Calculated properties

MACE-MPA-0 (machine-learned potential) run on Ge2SiC in P-4m2, Sb_Si, substitution level 1/8 (remark: doubtful: it relaxed to a cell whose proportions differ from the given one's by over 8%) finished: substitution energy = 0.61 eV
LDA run on zinc-blende ZnS in F-43m, Se substituting for S, 1 in 16 (remark: doubtful) finished: substitution energy = 0.58 eV
PET-OMat-S (machine-learned potential) run on GeSi2C2Sn in P3m1, Al_Si (next to 4 C), substitution level 1/8 finished: substitution energy = -0.90 eV
r²SCAN run on α-yttrium dicarbide, Zr_Y, substitution level 1/8 finished: substitution energy = 0.89 eV